| formula | symmetry | system | functional | computed bandgap energy [eV] |
|---|---|---|---|---|
| LiMgPtBi | F-43m | - | HSE06 | 0.00 |
| AgMn2GaSe4 | I-42m | in the unit cell of AgCd2GaSe4 | PBE0 | 2.08 |
| Ti5Mo | P4/mmm | - | PBEsol | 0.00 |
| CoPdSi2 | Pmc21 | in the unit cell of IrPdSi2 | HISS | 0.00 |
| ZrSnO4 | Cmmm | 1:1 superlattice | GW (G0W0@r2SCAN) | 4.07 |
| PtZnF4 | I-4 | on the lattice of PdZnF4 | PBEsol+SOC | 1.64 |
| VCo | Cmmm | - | HSE06 | 0.00 |
| Mg6IrRh2Cu3 | C2/m | at a pressure of 6 GPa | LDA (VWN) | 0.00 |
| Cu2TlBSe4 | I-4 | - | GW (G0W0@r2SCAN) | 0.43 |
| Ca2Zn2AsS2Cl | Imm2 | - | r2SCAN+D3(BJ)-ATM | 0.90 |
| antiperovskite Sc3InN | - | - | r2SCAN+SOC | 0.00 |
| CdInAlTe4 | I-4 | in the unit cell of ZnInAlTe4 | DD-RSH-CAM | 2.06 |